Computed values

formula & space group & case & method & remark & result \\
\hline
MnFeCo3Ni3 & #66 & ε_biax = -2% in the (001) plane & MACE-MPA-0 (machine-learned potential) & - & energy relative to the unstrained cell 7.555 meV/atom; mean in-plane stress, positive in tension -5.739 GPa \\
BiSb3SeTe5 & - & free-standing 2D crystal, uniaxial strain εyy = +1%, y in-plane and ⊥ shortest lattice vector & MACE-MPA-0 (machine-learned potential) & - & energy relative to the unstrained cell 0.397 meV/atom; uniaxial stress, positive in tension 0.404 N/m \\
AuCu5 & Pmmn & +0.75% uniaxial strain along [001] & EAM (force field) & - & energy relative to the unstrained cell 0.304 meV/atom; uniaxial stress, positive in tension 1.027 GPa \\
In3Ga2As3Sb2 & #44 & +1.5% [010] uniaxial strain & MACE-MPA-0 (machine-learned potential) & - & energy relative to the unstrained cell 1.220 meV/atom; uniaxial stress, positive in tension 0.875 GPa \\
ordered Mg0.5Cd0.5S & #156 & ε_biax = +2% in the (10-10) plane & PET-OMAD-S (machine-learned potential) & - & energy relative to the unstrained cell 4.408 meV/atom; mean in-plane stress, positive in tension 1.512 GPa \\
defect chalcopyrite mercury gallium selenide & #82 & +2% [001] uniaxial strain & PET-OMat-S (machine-learned potential) & - & energy relative to the unstrained cell 0.995 meV/atom; uniaxial stress, positive in tension 0.605 GPa \\
HfZr5C3N3 & #8 & ε_biax = -2.4% in the (001) plane & PET-MAD-S 1.6 (machine-learned potential) & - & energy relative to the unstrained cell 22.09 meV/atom; mean in-plane stress, positive in tension -12.31 GPa \\
CrFeH & #51 & under biaxial strain of +1.5% in the (100) plane, other dimensions fixed & PET-MAD-S 1.6 (machine-learned potential) & - & energy relative to the unstrained cell 5.861 meV/atom; mean in-plane stress, positive in tension 7.977 GPa \\
Ba2CuAgSb2 & #187 & +2% [11-20] uniaxial strain & N12 & - & energy relative to the unstrained cell 2.602 meV/atom; uniaxial stress, positive in tension 1.503 GPa \\
Sb4Te3 & R-3m & +1.8% shear strain between [11-20] and [0001] & HSE06 & - & energy relative to the unstrained cell 0.872 meV/atom; shear stress 0.478 GPa \\
Sr2MgO2I2 & #12 & ε_biax = +1% in the (001) plane & PET-OMat-S (machine-learned potential) & - & energy relative to the unstrained cell 1.277 meV/atom; mean in-plane stress, positive in tension 0.795 GPa \\
CoNi4Si10 & C2/m & -1% uniaxial strain along [001] & PET-OMat-S (machine-learned potential) & - & energy relative to the unstrained cell 0.658 meV/atom; uniaxial stress, positive in tension -1.611 GPa \\
silicon dioxide & #230 & ε_biax = +0.75% in the (111) plane & BKS (force field) & - & energy relative to the unstrained cell 0.803 meV/atom; mean in-plane stress, positive in tension 1.005 GPa \\
Co5Pd & #123 & ε_biax = -1.5% in the (110) plane & SevenNet-l3i5 (machine-learned potential) & - & energy relative to the unstrained cell 3.223 meV/atom; mean in-plane stress, positive in tension -2.999 GPa \\
Nb5MoCo4 & P4/mmm & -1.5% biaxial strain in the (001) plane, other dimensions held & PET-OMat-S (machine-learned potential) & doubtful: it relaxed to a cell whose proportions differ from the given one's by over 8% & energy relative to the unstrained cell 8.836 meV/atom; mean in-plane stress, positive in tension -6.403 GPa \\
TaNiPt & #12 & under biaxial strain of +3% in the (001) plane, other dimensions fixed & CHGNet 0.3.0 (machine-learned potential) & - & energy relative to the unstrained cell 32.22 meV/atom; mean in-plane stress, positive in tension 10.64 GPa \\
CuMoO4-III & P-1 & -2% biaxial strain in the (001) plane & MACE-MPA-0 (machine-learned potential) & - & energy relative to the unstrained cell 4.466 meV/atom; mean in-plane stress, positive in tension -3.087 GPa \\
ordered Cd0.25Hg0.75S & #160 & uniaxial [1-100] strain of +2.4%, laterally clamped & PBEsol+D3(BJ) & - & energy relative to the unstrained cell 3.971 meV/atom; uniaxial stress, positive in tension 2.146 GPa \\
TiCr2 & #227 & -2.4% [111] uniaxial strain & r²SCAN & doubtful & energy relative to the unstrained cell 5.350 meV/atom \\
chromium mononitride & #194 & -1% [1-100] uniaxial strain & MACE-MPA-0 (machine-learned potential) & - & energy relative to the unstrained cell 0.684 meV/atom; uniaxial stress, positive in tension -2.756 GPa \\
In3Ga4SbAs6 & #8 & ε_biax = +1% in the (001) plane & GFN1-xTB (tight binding) & - & energy relative to the unstrained cell 1.526 meV/atom; mean in-plane stress, positive in tension 0.975 GPa \\
Mn4N & Pm-3m & +1.6% uniaxial strain along [111], other dimensions held & MACE-MPA-0 (machine-learned potential) & - & energy relative to the unstrained cell 2.355 meV/atom; uniaxial stress, positive in tension 4.404 GPa \\
YDS & #227 & +1% [110] uniaxial strain & r²SCAN & - & energy relative to the unstrained cell 1.022 meV/atom; uniaxial stress, positive in tension 3.447 GPa \\
ordered CdS0.4Se0.6 & #139 & -3.6% [001] uniaxial strain & r²SCAN & - & energy relative to the unstrained cell 10.67 meV/atom; uniaxial stress, positive in tension -4.412 GPa \\